Simulation summary

## Cd3Sn2SeTe4 in R3m
r²SCAN+rVV10 results
remark: doubtful: the cell's symmetry or starting geometry may have kept it from a lower structure
DOS near EF (about ±0.2 eV): 0.185 states/eV per atom

## Mn2Pb in P-62m
PBEsol results
DOS near EF (about ±0.2 eV): 0.869 states/eV per atom
spin polarization P close to the Fermi level: -64.61 %
largest atomic spin magnetic moment: 3.314 Bohr magnetons

## Ba2CaRuSe6 in I4/m, +1.2% biaxial strain in the (001) plane
r2SCAN results
DOS near EF (about ±0.2 eV): 0.440 states/eV per atom
largest atomic spin magnetic moment: 0.001 Bohr magnetons
E_strained − E_unstrained: 3.466 meV per atom
mean biaxial stress (tension positive): 1.597 GPa

## LaPt in P6_3/mmc
r²SCAN+rVV10 results
DOS near EF (about ±0.2 eV): 0.537 states/eV per atom
average electron speed at the Fermi level: 5.664 10⁵ m/s

## antimony pentaselenide in C2/m
LDA results
DOS near EF (about ±0.2 eV): 0.070 states/eV per atom

## VCrMnGe in F-43m, -3.6% uniaxial strain along [110]
LDA results
DOS near EF (about ±0.2 eV): 1.097 states/eV per atom
average electron speed at the Fermi level: 2.251 10⁵ m/s
largest atomic spin magnetic moment: 0.000 Bohr magnetons
spin polarization P close to the Fermi level: -39.53 %

## NiCuAl2 in Imm2, +3% biaxial strain in the (001) plane
PBEsol results
DOS near EF (about ±0.2 eV): 0.391 states/eV per atom
average electron speed at the Fermi level: 6.521 10⁵ m/s
E_strained − E_unstrained: 16.96 meV per atom
mean biaxial stress (tension positive): 6.880 GPa

## CuSF in C2/m
r²SCAN+D3(BJ) results
remark: doubtful
DOS near EF (about ±0.2 eV): 0.439 states/eV per atom